DFT results

The (11-20) surface of HfZrCS (space group R3m) (6.7 Å film) was studied in HISS, where its calculated electronic band gap equals 0.00 eV.

Within DFT-PBEsol, Ni3Sn-type AlLa3(0001) (d_slab = 10.7 Å) is found to have a calculated electronic band gap of 0.00 eV. Measurements on bulk AlLa3 (P63/mmc) find a band gap of 0 eV (a metal, no gap).

SnPb3Se2Te2 (space group #8) was studied in HISS, where its calculated electronic band gap equals 0.89 eV.

Within HSEsol, the (100) surface of MnCo3 (space group I4/mmm) (3.5 Å film) is found to have a calculated electronic band gap of 0.00 eV.

InAgCa2 (space group #225) was studied in DFT (LDA), where its calculated electronic band gap equals 0.00 eV.

Within HSE03, RuWO5 (space group Pmma) is found to have a calculated electronic band gap of 0.00 eV.

Within DFT-HSE06, VTa2O6 (space group #162) is found to have a calculated electronic band gap of 1.93 eV.

In4PAsSb2(11-20) (space group #156) (d_slab = 11.0 Å) was studied in HISS+SOC, where its calculated electronic band gap equals 1.32 eV.

Within HSE06+D3, BaBi2O4 (space group R-3m) is found to have a calculated electronic band gap of 3.29 eV.

SnSc4GeO4 (space group #65) was studied in DFT-HSE06, where its calculated electronic band gap equals 0.00 eV.

A (100) film of BaNiO2 (about 14 Å thick, with Se for the outermost O) was studied in DFT-r2SCAN, where its calculated electronic band gap equals 0.00 eV.

AlGaMgSe3Te (space group #1) was studied in PBEsol+D3(BJ), where its calculated electronic band gap equals 1.97 eV.

cesium magnesium triiodide(10-10) (space group #194) (d_slab = 7.0 Å) was studied in DFT-HSE06, where its calculated electronic band gap equals 4.55 eV. As measured, bulk CsMgI3 (CsNiCl3 type, P63/mmc) has a band gap of 4.8 eV (approximate value).

Within N12, AlGaIn2Te4 (space group #121) is found to have a calculated electronic band gap of 0.00 eV.

The (010) surface of Ag2CuAl4 (space group Imm2) (5.8 Å film) was studied in DFT-HSE06, where its calculated electronic band gap equals 0.00 eV.

Within DFT-HSE06, ZnCsAs(11-20) (space group #187) (d_slab = 8.4 Å) is found to have a calculated electronic band gap of 1.80 eV.